Computed values

With PET-OMat-S+D3(BJ) (machine-learned potential), we obtain for a neutral Zr-on-Ti antisite defect (ZrTi) in Ti$_2$ZrS$_6$ (P$\bar{3}$m1) (36-atom host supercell, chemical potentials taken from the elemental phases) a defect formation energy of -0.77 eV. With PBE+D3(BJ), we obtain for a neutral Ga-on-Se antisite defect (GaSe) (site 1 of 6) in Ga$_4$Se$_3$S (P3m1) (48-atom host supercell, chemical potentials taken from the elemental phases) a defect formation energy of 3.13 eV. Calculations on neutral N in an interstitial position ($\mathrm{N_{i}}$) in Ta$_2$NbC$_3$ (P$\bar{3}$m1) (24-atom host supercell, chemical potentials taken from the elemental phases) with optB88-vdW (remark: doubtful: it includes the strain energy of another functional's geometry) yield a defect formation energy of 3.91 eV. With PBE, we obtain for neutral N in an interstitial position ($\mathrm{N_{i}}$) in CsCl-type AuMg (Au-rich environment, 32 atoms per supercell) (remark: doubtful) a defect formation energy of 1.55 eV. With PBE+D3(BJ), we obtain for a neutral vacant S site (VS) (site 3 of 4) in WMoS$_4$ (P$\bar{3}$m1) (48-atom host supercell, chemical potentials taken from the elemental phases) a defect formation energy of 3.34 eV. Calculations on neutral B in an interstitial position ($\mathrm{B_{i}}$) in 2H-Au (36-atom host supercell, chemical potentials taken from the elemental phases) with PBE (remark: doubtful) yield a defect formation energy of 1.44 eV. Calculations on a neutral Si-on-Ti antisite defect (SiTi) in TiSiN$_2$O (Cc) (40-atom host supercell, chemical potentials taken from the elemental phases) with SevenNet-l3i5 (machine-learned potential) yield a defect formation energy of 0.79 eV. With PET-MAD-S 1.6 (machine-learned potential), we obtain for a neutral Te-on-In antisite defect (TeIn) in InGaTe$_2$ (R$\bar{3}$m) (28-atom host supercell, chemical potentials taken from the elemental phases) a defect formation energy of 1.03 eV. With PET-OMat-S (machine-learned potential), we obtain for a neutral Mo-on-S antisite (site 1 of 3) in Mo4S3Se4Te (P3m1) (36-atom cell, from the pure elements) (remark: doubtful: it includes the strain energy of another functional's geometry) a defect formation energy of 4.45 eV. Calculations on a neutral W-on-Al antisite defect (WAl) (site 5 of 5) in WMoAl$_{10}$ (P312) (36-atom host supercell, chemical potentials taken from the elemental phases) with PBE yield a defect formation energy of 1.08 eV. With MACE-MPA-0 (machine-learned potential), we obtain for v_As× in rhombohedral Mg2AsBr (R3m, No. 160) (vs. pure elements, 28 atoms/cell) a defect formation energy of 1.93 eV. With RPBE, we obtain for a neutral S-on-Pb antisite defect (SPb) (next to 3 S and 3 Se) in Pb$_2$SnS$_2$Se (P3m1) (24-atom host supercell, chemical potentials taken from the elemental phases) (remark: doubtful: it includes the strain energy of another functional's geometry) a defect formation energy of 2.59 eV.